[rev-vdW-DF2] cyclo[CCHCH(O)CHCHCH](ads) → CHCHCHCCHCHO(ads) on Ir(111) (remark: this method missed its lab check): transition-state energy relative to the adsorbed reactant = 1.04 eV
[r2SCAN+rVV10//rev-vdW-DF2] overall reaction MoO2Cl2 (g) + 5SiH4 (g) → MoSi2 (s) + SiCl2 (g) + 2SiO (g) + 10H2 (g) (remark: this method missed its lab check, putting depositions too far uphill): reaction energy without zero-point or thermal corrections = 2.07 eV, Gibbs free energy change at 200 °C for gaseous reactants and products each at 1 bar = -2.19 eV, Gibbs free energy change at 300 °C for gaseous reactants and products each at 1 bar = -2.99 eV, Gibbs free energy change at 400 °C for gaseous reactants and products each at 1 bar = -3.81 eV